DFT results

freestanding (210)-oriented brookite (Pbca) TiO2 film 4 cation layers thick, hkl in the 9.2 × 5.4 × 5.1 Å cell setting, 4 HF/73 Å² adsorbed on each face by r2SCAN on r2SCAN+rVV10 geometries (remark: not checked against measurements; these methods wrongly put other TiO2 phases below rutile) => energy relative to the bulk rutile (P42/mnm) phase and free HF at 0 K -171.9 meV per cation, energy of the crystal that it was cut from relative to the bulk rutile (P42/mnm) phase -28.7 meV per cation